First-principles data

We ran r²SCAN on substitutional Si on the Hf site in the W(110)/m-HfO₂(010)/W(110) metal–insulator–metal stack (2.8 Å from the electrode surface plane at interface 1, coordinated by 5 O, 9.4×10¹³ cm⁻²) (remark: one site in one model; includes another atom's leaving its site) and found that its number of electrons the electrode gains from the defect, from Bader analysis is -0.65, its shortest bond length of the Si atom, to O is 1.7 Å and its Bader charge of the Si atom is 2.24 e.